Computed values

[PBEsol ΔSCF on HSE06 geometries] nitrided SiO2 layer on the basal faces of 4H-SiC, Si atom (bonded to 2 O at 1.64 to 1.66 Å, 1 N at 1.80 Å and 1 Si at 2.58 Å; 1.5 Å from the defect's centre; 2.6 Å into the amorphous SiO2 from the interface at the Si face (0001) of 4H-SiC) at an O vacancy (charge 0; 3.9 Å into the amorphous SiO2 from the interface at the Si face (0001) of 4H-SiC) in a stack (remark: atoms' shifts narrowly missed their lab check; one small model of the interface; the frozen core made Si's shifts 12% too large in test molecules; includes this model's interface dipole): Si 2p core-level shift (CLS) referenced to the average binding energy inside the 4H-SiC with the defect absent = 1.40 eV, ΔE_init(Si 2p) relative to the mean binding energy inside defect-free 4H-SiC = 0.94 eV, final-state contribution to the Si 2p core-level shift relative to the mean line inside defect-free 4H-SiC = 0.46 eV